Calculated properties

| Formula | Space group | System | Theory | Remark | Net moment [μB/atom] |
|---|---|---|---|---|---|
| tetragonal Ba3VSe5 | I4/mcm | - | DFT-PBEsol | - | 0.11 |
| tetragonal CoNi2Ga | P4/mmm | uniaxially strained by -1% along [001] | OFR2 | - | 0.51 |
| PbFCl-type gadolinium oxychloride | - | - | DFT-PBEsol | - | 2.33 |
| trigonal HfV2S4Se2 | P-3m1 | - | vdW-DF | - | 0.23 |
| tetragonal BaMn2Bi2 | I4/mmm | pressure: 1 GPa | hybrid DFT (HSE06) | - | 0.00 |
| cubic ScPdCoGa | F-43m | - | hybrid DFT (HSE06) | not the ground state | 0.31 |
| tetragonal Mn2Fe4Al3In3 | I4/mmm | - | mBEEF | - | 1.40 |
| tetragonal FePt4 | I4/m | - | hybrid DFT (HSE06) | - | 1.05 |
| orthorhombic PtNiCu2 | Pmm2 | - | DFT (LDA) | - | 0.03 |
| tetragonal ScRh2Ni | P4/mmm | with the lattice vectors of ScRh2Pt | DFT-PBEsol | - | 0.00 |
| orthorhombic ScFeO3 | Amm2 | - | mBEEF | not the ground state | 1.00 |
| monoclinic MgVI4 | P2/m | - | DFT (LDA) | - | 0.50 |